Computed values

MgLaGa2 intermetallic (space group P4/mmm) | r2SCAN (remark: doubtful) | ⟨vF⟩ 6.413 10⁵ m/s
NbRhAl2 intermetallic (space group P4/mmm) | revTPSS (remark: doubtful) | ⟨vF⟩ 4.880 10⁵ m/s
In (indium) (space group Cmcm) | rSCAN (remark: doubtful) | ⟨vF⟩ 13.64 10⁵ m/s
Ba2CoGa intermetallic (space group R3m) | MS-B86bl (remark: doubtful) | ⟨vF⟩ 1.951 10⁵ m/s
CrB-type zirconium monosilicide, ε_[010] = -1.2%, uniaxial | LDA (remark: doubtful) | ⟨vF⟩ 4.519 10⁵ m/s
yttrium rhodium carbide YRhC2 (space group Amm2) | OFR2 (remark: doubtful) | ⟨vF⟩ 3.465 10⁵ m/s
NiPdAgIn intermetallic (space group Pmmm) | HSE06 (remark: doubtful) | ⟨vF⟩ 6.169 10⁵ m/s
NiAs-type titanium monoselenide (space group P6_3/mmc), biaxial ε∥ = +2%, (11-20) plane | LDA (remark: doubtful) | ⟨vF⟩ 2.318 10⁵ m/s
Zr2TiAu (space group P4/mmm), on the lattice of Zr2TiCu | r2SCAN+rVV10 (remark: doubtful) | ⟨vF⟩ 2.844 10⁵ m/s
BaY intermetallic (space group P-3m1) | LDA (remark: doubtful) | ⟨vF⟩ 2.091 10⁵ m/s
ScZrRuZn (space group F-43m) | sX-LDA (remark: doubtful) | ⟨vF⟩ 4.450 10⁵ m/s
In2SbSe (space group P4/mmm) | PBEsol (remark: doubtful) | ⟨vF⟩ 9.746 10⁵ m/s